Formula; System; Method; Remark; Result
Ge(100)-(2×1), with one SH and one H on each dimer, and every SH on the same side of the row; "reaction S-H* + Si2Cl6 → S-Si(SiCl3)Cl2* + HCl (first ligand exchange; SiCl3 = trichlorosilyl), 1.28 nm² cell"; ωB97M-V//r2SCAN+rVV10 with a CCSD(T) cluster correction; r2SCAN+rVV10 missed its lab check on barriers; "activation barrier (from the adsorbed state) 1.00 eV; transition-state energy (relative to the separated reactants) 0.52 eV; reverse barrier (from the adsorbed products) 0.42 eV; overall barrier (largest rise from any state to a later one, desorption included) 1.00 eV"
amorphous SiO2 with an OH coverage of 4.1 nm⁻²; etch step (*O)2Si(OH)2 + HF(g) → (*O)SiF(OH)2 + *OH (HF breaking the Si-O back bond), 1.45 nm² cell, Si site starting with 1.60, 1.63, 1.64 and 1.64 Å bonds to O; HSE06-D3(BJ)//r2SCAN+rVV10; "r2SCAN+rVV10 missed its lab check on barriers; one patch of a glass that a learned potential made; one site of one small amorphous model; the surface is metastable, as it has a lower form"; "activation barrier (from the adsorbed state) 1.31 eV; reverse barrier 1.03 eV"